| crystal | symmetry | system | method | remark | result | experiment |
|---|---|---|---|---|---|---|
| monoclinic Ge₂BiSbTe₅ | Cm | (010) surface plane, thickness t = 12.1 Å | DFT (LDA) | doubtful: it includes the strain energy of another functional's geometry | γ_surf 0.3 J/m2 | - |
| trigonal ordered Hf₀.₇₅Zr₀.₂₅Se₂ | P-3m1 | atomically thin sheet, 1 monolayer | MACE-MPA-0+D3(BJ) (machine-learned potential) | - | heat of formation -1.3 eV per atom | - |
| tetragonal Al₄PAs₂Sb | P-42m | N_P center, on 1 of 8 sublattice sites | PBE+D3(BJ) | doubtful: it includes the strain energy of another functional's geometry | substitution energy E_sub 0.1 eV | - |
| C54 TiSi₂ | Fddd | (100) surface plane, thickness t = 4.8 Å | DFT (LDA) | doubtful: it includes the strain energy of another functional's geometry | γ_surf 2.2 J/m2 | - |
| monoclinic Hf₄ZrTiN₆ | Cm | - | DFT (r2SCAN) | - | unit cell dimension a 16.48 Å; b 3.170 Å; unit-cell parameter c 5.508 Å; ∠(a, c) of the conventional cell 109.5 deg | - |
| trigonal Ga₃P₂As | P3m1 | (11-20) surface plane, thickness t = 5.8 Å | PET-MAD-S 1.6 (machine-learned potential) | - | γ_surf 0.8 J/m2 | - |
| B-phase VO₂ | - | (100) surface plane, thickness t = 17.2 Å | DFT (PBE) | - | vacuum work function 4.6 eV | VO2 (P21/c): work function 4.81 eV |
| orthorhombic HfSnO₄ | Cmmm | neutral Sn_Hf center, -0.75% biaxial strain in the (001) plane ({001} in the parent tetragonal cell), 24-atom supercell, referenced to the pure elements | DFT (PBEsol) | doubtful | formation energy E_f 5.7 eV | - |